Calculated properties

Q: What does MACE-MPA-0 (machine-learned potential) give for Cd6SSe4Te (P3m1)?
A: The C<sub>44</sub> is 11.70 GPa, the isotropic Poisson ratio (VRH) is 0.347, the speed of sound (longitudinal, polycrystalline) is 3.320 km/s, the v<sub>t</sub> (polycrystal) is 1.608 km/s and the θ<sub>D</sub> from elastic constants is 171.9 K.